First-principles data

According to PBEsol at r²SCAN's lattice, the B(Si)-H(i) associate in quartz (silicon(IV) oxide) (space group P3221) (charge 0, C1 symmetry, local vibrational mode: the 2nd highest of 7) (remark: its lab check passed, but had no case like this) has a ν_harm of 1333 cm⁻¹.

According to r²SCAN+rVV10, the band of the umbrella of GeH3 bonded to Si (mixed with the umbrella of GeH3 bonded to Ge; one mode per cell) at the reacting site after the step Ge2H6(g) → GeH3* + GeH3* (at neighbouring atoms of two dimers in one row (bare Si and bare Ge)) on otherwise H-covered Si(001)-2×1 (2.4 nm² cell) (remark: the product may have lower forms) has a ν̃_harm of 780 cm⁻¹ and a harmonic frequency ω of the deuterated analog (D for H) of 560 cm⁻¹.